| compound | system | theory | remark | ¹⁷O NMR quadrupolar coupling parameter C_Q [MHz] |
|---|---|---|---|---|
| amorphous InGaZnO4 | O atom (bonded to 1 In, 1 Ga and 2 Zn; 3.09 Å from the defect) at an O vacancy (charge 0; the missing O was bonded to 3 In; nearest metals In at 1.7 Å, In at 1.8 Å, In at 2.1 Å, Zn at 3.1 Å and In at 3.2 Å) | LAK on r²SCAN geometries | such values missed their lab check; a learned potential made the glass | -1.75 |